NbS₆W₂, 2D sheet, uniaxial Δa/a0 = +2.4%, with a the shortest lattice vector
functional: DFT (LDA)
lattice constant a: 3.263 Å
lattice constant b: 16.48 Å
mean distance to the nearest neighbour: 2.386 Å
height between the outermost atoms: 3.086 Å
shortest distance from Nb to its first shell of neighbours: 2.430 Å
longest distance from Nb to its first shell of neighbours: 2.441 Å

Eu₁₀Hg₃Ru (P6₃/mmc)
functional: PBE+U
lattice constant a: 10.39 Å
lattice constant c: 10.56 Å

AgLiNa₆S₄ (C2/m), ε_biax = -1% in the (010) plane
functional: DFT-PBEsol
lattice constant a: 13.89 Å
lattice constant b: 6.861 Å
lattice constant c: 6.317 Å
density: 2.339 g/cm³
mean distance to the nearest neighbour: 2.535 Å
shortest distance from Na to its first shell of neighbours: 2.731 Å

CFe₂Li₂S (P4mm)
functional: DFT-PBEsol
lattice constant a: 3.506 Å
lattice constant c: 5.384 Å
density: 4.256 g/cm³
mean distance to the nearest neighbour: 2.125 Å